First-principles data

B2GP-PLYP-D3(BJ)//ωB97X-D3(BJ) predicts that gaseous GeCl2(OH)2 (name: dichlorodihydroxygermane) (remark: not checked against measurements) has a vertical ionization potential of 11.86 eV, an adiabatic ionization energy of 11.13 eV, an EA_ad of 1.29 eV and an anion vertical electron detachment energy (VEDE) of 3.37 eV.
PBEsol on r2SCAN geometries predicts that dissolved Y in NiSi (Pnma) (rich limits set by the pure elements or spontaneous vacancies, ignoring other compounds) (remark: the same calculation in r2SCAN missed its lab check; this route is in doubt) has an equilibrium E_a for Ni-vacancy-assisted diffusion from the ground-state site, Ni-rich of 5.91 eV and an activation energy for Ni-vacancy-mediated diffusion at equilibrium under Si-rich conditions, referenced to the most stable site of 2.36 eV.
optB88-vdW//rev-vdW-DF2 gives Co(PF3)3 adsorbed on the Co/Si-terminated CoSi(100) surface (remark: the same calculation in rev-vdW-DF2 missed its lab check; some starts fell apart, so it may be short-lived) a ΔE_f [Co(s), HF(g), PH3(g), H2(g) reference] of -7.96 eV.
scalar-relativistic ωB97M-V gives an isolated Li⁰–Al⁰ atom pair (lowest electronic state found, relative to the separate atoms) (remark: not checked against measurements) a potential energy of interaction with the atoms 1.2 Å apart of 8.558 eV, a potential energy of interaction with the atoms 1.3 Å apart of 6.357 eV, a potential energy of interaction with the atoms 1.4 Å apart of 4.686 eV, a potential energy of interaction with the atoms 1.5 Å apart of 3.391 eV, a potential energy of interaction with the atoms 1.6 Å apart of 2.385 eV and a potential energy of interaction with the atoms 1.8 Å apart of 1.041 eV.
transition-state theory on optB88-vdW//r2SCAN+rVV10 predicts that the reaction C2H3O2* + H2O → AcOH + OH* at a full inhibitor layer of acetic acid (bound by AcOH + OH* → C2H3O2* + H2O; 3.9 per nm²) on OH-terminated amorphous Ta2O5 (4.7 OH nm⁻²) (1.27 nm² cell, gas at 10 Pa) (remark: r2SCAN+rVV10 missed its lab check on layers' densities and losses; one patch of a glass that a learned potential made; the reference surface relaxed to a lower form; the slab has a lower form) has an E_a,des of the gaseous product at 250 °C (Arrhenius) of 1.41 eV, a common logarithm of k_des in s⁻¹ for the volatile product at 250 °C of 4.3 and a log10 of the reaction probability at 250 °C of -4.8.
r2SCAN ΔSCF on r2SCAN+rVV10 geometries predicts that a surface Co atom (bonded to 9 Co, and to Ga of the adsorbate; level with the adsorbate-free surface's top heavy atom; one of 3 alike) beside reacted GaEt3 (split into C4H10Ga (on Co) and C2H5 (on Co)) on pristine Co(0001) (coverage 1.19 per nm²) (remark: its lab check passed, but had no case like this; its calibration, in a metal, may not carry over; other products may be lower; about the mean of a spin-split line) has a binding energy of the Co 2p3/2 photoemission line (zero at the Fermi level, calibrated using one measured line) of 778.32 eV.
scalar-relativistic MP2 predicts that an isolated pair of neutral Zn and Ta atoms (lowest electronic state found, spin-unrestricted) (remark: unlike r2SCAN's) has a 2M_S at R = 2.6 Å of 3.
DFT (PBEsol) predicts that AsCd4Cu7 (#58) (r2SCAN structure, axes c < a < b) has an a-axis ρ₀λ figure of merit in the constant-mean-free-path approximation of 17.6 ×10⁻¹⁶ Ω m², a ρλ along the b axis at constant λ of 15.2 ×10⁻¹⁶ Ω m², a (ρ₀λ)_c, constant mean free path of 16.7 ×10⁻¹⁶ Ω m² and a resistivity-mean free path product ρλ in the constant-λ approximation (from the orientationally averaged conductivity) of 16.4 ×10⁻¹⁶ Ω m².
HSE06 on r2SCAN+rVV10 geometries gives a free-standing (100) slab of polar orthorhombic (Pca21) HfO2 with 4 cation layers (polar axis c, bare) (remark: not checked against measurements) a surface energy γ (mean of both faces) of 1.48 J/m², a ΔE_tot w.r.t. the bulk P21/c phase of 655.9 meV per cation, an energy of the parent bulk crystal relative to the bulk monoclinic (P21/c) phase of 72.4 meV per cation and an absolute electrostatic potential energy difference between the vacuum regions on either side of the slab of 0.00 eV.
LAK on r2SCAN geometries predicts that an In atom (bonded to 6 O; 2.45 Å from the defect) at interstitial H (charge -1; as a hydroxyl; nearest metals In at 2.5 Å, In at 2.5 Å, In at 2.7 Å, Zn at 2.8 Å and Zn at 2.8 Å) in amorphous InGaZnO4 (cooled at 3 K/ps) (remark: such values missed their lab check, which had only other elements; a learned potential made the glass; it may ionize in a larger cell; metals trap two of the electrons, and in HSE06 such forms are almost never as stable as charge +1; includes a lasting rearrangement of the glass; the sign means little, as η is near 1) has a ¹¹⁵In quadrupolar coupling constant C_Q of 181 MHz.
B2GP-PLYP-D3(BJ)//ωB97X-D3(BJ) gives electron-attachment-induced dissociation of gaseous SiO into Si⁻ and a neutral oxygen atom (remark: not checked against measurements) a thermochemical threshold E_th(0 K) of 6.85 eV.
scalar-relativistic LDA predicts that an isolated Xe⁰–Bi⁰ atom pair (lowest electronic state found, relative to the separate atoms) (remark: not checked against measurements; lacks spin-orbit coupling, which matters here) has a potential energy of interaction with the atoms 3.25 Å apart of 0.122 eV, a potential energy of interaction with the atoms 3.5 Å apart of -0.015 eV, a potential energy of interaction with the atoms 3.75 Å apart of -0.062 eV and a potential energy of interaction with the atoms 4 Å apart of -0.069 eV.